DFT results

LAK with a full core hole on r2SCAN geometries predicts that an O atom (neighbours Ga at 1.86 Å (which has 4 O), Zn at 2.01 Å (3 O), Zn at 2.04 Å (4 O), In at 2.56 Å (6 O); 2.45 Å from the defect) at an O vacancy (charge +2; the missing O was bonded to 2 Ga and 2 Zn; nearest metals Zn at 2.1 Å, Ga at 2.3 Å, Ga at 2.4 Å, Zn at 2.4 Å and Ga at 2.9 Å) in low-density amorphous InGaZnO4 (5.53 g/cm³) (1 eV broadening applied, energy calibrant: measured ZnO peak) (remark: not checked against measurements; a learned potential made the glass) has a maximum cross-section σ_max of the 1st of 2 O K-edge absorption peaks of 1.03 Mb and an O K-edge XANES peak height (absolute cross section, 2nd of 2 peaks) of 0.63 Mb.